Within r2SCAN+rVV10, the band of the skeletal bend at CH bonded to two C and Hf (mixed with the bend of CH bonded to two C and Hf; skeletal bend at Hf bonded to five C and three O; the higher in wavenumber of 2 such; 2 modes per cell) at the reacting site after the step O-Hf(C5H5)(NMe2)(OH)* + H2O → O-Hf(C5H5)(OH)2* + HNMe2 (earlier: HfCp(NMe2)3 binds at O-H and loses NMe2 as HNMe2, then H2O replaces the grafted group's NMe2 with OH, releasing HNMe2) on (101) surface of α-cristobalite SiO2 with 4.9 Q³ silanols/nm² (1.6 nm² cell) (remark: not checked against measurements; the product may have lower forms) is found to have an absolute IR intensity A per cell (E-field perpendicular to the surface) of 0.0 km/mol.